Calculated properties

the reaction CH3NC(CH2)NCH3* → CH3NC(CH2)NCH2* + H* on Si-terminated NiSi2(111)
functional: RPBE//rev-vdW-DF2
remark: not checked against measurements
ΔEr (each adsorbed species calculated separately): 0.36 eV